Q: What does transition-state theory on r2SCAN+rVV10 give for the reaction Sr-O + NH3 → Sr-NH2 + H-O of one molecule with one Sr-O bond in vitreous SrTiO3 (one site picked for a low TS, d(Sr–O) = 2.41 Å, CN(attacked Sr) = 7 O, CN(leaving O) = 2 Ti + 1 Sr, angles to the bond at O = 106°, 159°) (remark: not checked against measurements; a learned potential made the glass; other bonds change too; includes the molecule's move from another atom, where it may react more easily; rough, as the saddle's unstable mode wasn't resolved; the attacked bond doesn't fully break; no tunnelling or back reaction)?
A: The common logarithm of the preexponential factor A in s⁻¹ (T = 25 °C, zero-point contribution included) is 14.7, the common logarithm of the preexponential factor A in s⁻¹ (T = 400 °C, zero-point contribution included) is 13.6 and the common logarithm of the preexponential factor A in s⁻¹ (T = 900 °C, zero-point contribution included) is 13.3.